{"formula": "WAs2", "sg": "C2/m", "case": "neutral As-on-W antisite, 36-atom cell", "xc": "DFT-r2SCAN", "density of states within about 0.4 eV of the Fermi energy [states/eV per atom]": 0.356}
{"formula": "Al1 Ge2 Ni9", "sg": "P4/mmm, #123", "case": "neutral Al on the Ge site, supercell size: 48 atoms", "xc": "r2SCAN+rVV10", "density of states within about 0.4 eV of the Fermi energy [states/eV per atom]": 0.595, "electron spin polarization in an energy window around E_F [%]": -36.79, "net spin magnetic moment per cell [μB]": 6.711, "highest spin magnetic moment among all atomic sites [μB]": 0.343}
{"formula": "Cu2VSe4", "sg": "P-42m", "xc": "DFT (LDA)", "density of states within about 0.4 eV of the Fermi energy [states/eV per atom]": 0.628}
{"formula": "C3 Nb4 Ta2", "sg": "Cm, #8", "case": "W atom occupying a Nb lattice site (site 4 of 4), 1 in every 12 substituted", "xc": "DFT-r2SCAN", "density of states within about 0.4 eV of the Fermi energy [states/eV per atom]": 0.330}
{"formula": "Ti4SiC2S", "sg": "P-6m2", "case": "B substituting for C, 1 in 8", "xc": "DFT-HSE06", "density of states within about 0.4 eV of the Fermi energy [states/eV per atom]": 0.264}
{"formula": "Co5Ga6", "sg": "Immm", "xc": "OFR2", "density of states within about 0.4 eV of the Fermi energy [states/eV per atom]": 0.517}
{"formula": "Al1 Mg3 Pd12", "sg": "P4/mmm, #123", "case": "neutral Pd vacancy defect (site 2 of 5), supercell size: 32 atoms", "xc": "r2SCAN-L", "density of states within about 0.4 eV of the Fermi energy [states/eV per atom]": 0.785}
{"formula": "Co4 Fe3", "sg": "R3̄m, #166", "case": "Mn atom occupying a Co lattice site (site 2 of 2), 1 in every 16 substituted", "xc": "DFT-PBEsol", "density of states within about 0.4 eV of the Fermi energy [states/eV per atom]": 0.910, "electron spin polarization in an energy window around E_F [%]": -42.65, "net spin magnetic moment per cell [μB]": 59.31, "highest spin magnetic moment among all atomic sites [μB]": 2.732}